Simulation summary

single Cu atom adsorbed on Cu(100); RPBE (remark: the same calculation in r2SCAN+rVV10 missed its lab check on barriers); hopping diffusion barrier in the easiest direction 0.514 eV; barrier for exchange with a surface atom 0.770 eV
a single Cu adatom on Ru(0001) under 1.5% of biaxial compression; DFT-PBEsol (remark: not checked against measurements); hopping diffusion barrier in the easiest direction 0.116 eV